Within HSE12s, the (110) tetragonal LaCoPdSb$_{2}$ surface in #129 (4.5 Å thin film) is found to have a density of states within about 0.2 eV of the Fermi level of 0.556 states/eV per atom. Within HSE06, Ta3IrRh2 in P4/mmm is found to have a density of states within about 0.2 eV of the Fermi level of 0.643 states/eV per atom. A (10-10) film of La6GaSb2 (about 15 Å thick (on the ordered crystal's own axes), with Y for the outermost La) was studied in HISS, where its density of states within about 0.2 eV of the Fermi level equals 1.035 states/eV per atom. the (100) tetragonal Ag$_{2}$Al surface in #129 (8.6 Å thin film) was studied in WC, where its density of states within about 0.2 eV of the Fermi level equals 0.340 states/eV per atom. A (001) film of CoCr2Te4 (about 12 Å thick (on the ordered crystal's own axes), with Se for the outermost Te) was studied in PBEsol, where its density of states within about 0.2 eV of the Fermi level equals 0.625 states/eV per atom, its spin polarisation near the Fermi level equals 53.15 % and its largest spin moment on one atom equals 2.986 μB. The (001) surface of perovskite SrIrO3 in Pnma (5.5 Å film) was studied in PBEsol, where its density of states within about 0.2 eV of the Fermi level equals 0.645 states/eV per atom. the (11$\bar{2}$0) rhombohedral Bi$_{2}$SbTe surface in #166 (11.5 Å thin film) was studied in PBEsol (remark: doubtful), where its density of states within about 0.2 eV of the Fermi level equals 0.247 states/eV per atom. A (001)-oriented film of Sc$_{3}$GeS$_{2}$ (~11 Å slab cut parallel to {110} of the cubic parent structure, with Y occupying the outermost Sc sites) was studied in HSE12s, where its density of states within about 0.2 eV of the Fermi level equals 0.375 states/eV per atom. Within HSE06, the (11$\bar{2}$0) hexagonal Hf$_{4}$C$_{2}$AsSe surface in #187 (5.1 Å thin film) is found to have a density of states within about 0.2 eV of the Fermi level of 0.479 states/eV per atom. Within r2SCAN, the (0001) rhombohedral TaIr$_{3}$ surface in #166 (17.8 Å thin film) is found to have a density of states within about 0.2 eV of the Fermi level of 0.529 states/eV per atom. Within HSE06, the (10$\bar{1}$0) hexagonal Mn$_{5}$Ir surface in #189 (7.6 Å thin film) is found to have a density of states within about 0.2 eV of the Fermi level of 0.628 states/eV per atom. Within r2SCAN+rVV10, the (100) surface of ZrTiGeSi3 in C2 (8.7 Å film) is found to have a density of states within about 0.2 eV of the Fermi level of 0.447 states/eV per atom. A (100) film of YIr2P2 (about 8 Å thick (on the ordered crystal's own axes)) was studied in r2SCAN, where its density of states within about 0.2 eV of the Fermi level equals 0.388 states/eV per atom. Within PBEsol, the (10$\bar{1}$0) hexagonal TaFeGe surface in #189 (10.7 Å thin film) is found to have a density of states within about 0.2 eV of the Fermi level of 0.681 states/eV per atom, a spin polarisation near the Fermi level of -23.01 % and a largest spin moment on one atom of 2.351 μB. The (010) surface of Ca3Pd2Sn3 in C2/m (6.9 Å film) was studied in BEEF-vdW, where its density of states within about 0.2 eV of the Fermi level equals 0.567 states/eV per atom. The (100) surface of Zr2FeSi2 in P4/mbm (6.1 Å film) was studied in BEEF-vdW, where its density of states within about 0.2 eV of the Fermi level equals 0.843 states/eV per atom. Within PBEsol, the (010) monoclinic Pt$_{3}$Cu$_{7}$ surface in #12 (5.6 Å thin film) is found to have a density of states within about 0.2 eV of the Fermi level of 0.556 states/eV per atom. the (101) tetragonal ordered Ta$_{0.2}$Nb$_{0.8}$Mn surface in #123 (5.9 Å thin film) was studied in r2SCAN, where its density of states within about 0.2 eV of the Fermi level equals 0.809 states/eV per atom. Within r2SCAN, Ti3Ru2 in P4/mmm is found to have a density of states within about 0.2 eV of the Fermi level of 0.568 states/eV per atom. A (010)-oriented film of Fe$_{2}$C (diiron carbide) (around 10 Å in thickness) was studied in HSE06, where its density of states within about 0.2 eV of the Fermi level equals 0.201 states/eV per atom, its spin polarisation near the Fermi level equals -22.17 % and its largest spin moment on one atom equals 3.126 μB. Within PBEsol, the (11-20) surface of ZrTa3Al2C2 in P3m1 (6.2 Å film) is found to have a density of states within about 0.2 eV of the Fermi level of 0.644 states/eV per atom. Within r2SCAN, the (110) surface of Ta4Ru3Al in P4/mmm (10.6 Å film) is found to have a density of states within about 0.2 eV of the Fermi level of 0.516 states/eV per atom. the (100) monoclinic Pd$_{8}$AgZn$_{2}$ surface in #12 (19.6 Å thin film) was studied in LDA, where its density of states within about 0.2 eV of the Fermi level equals 0.838 states/eV per atom. the (110) tetragonal TaRuO$_{4}$ surface in #109 (4.8 Å thin film) was studied in PBEsol, where its density of states within about 0.2 eV of the Fermi level equals 0.460 states/eV per atom, its spin polarisation near the Fermi level equals 19.66 % and its largest spin moment on one atom equals 0.439 μB.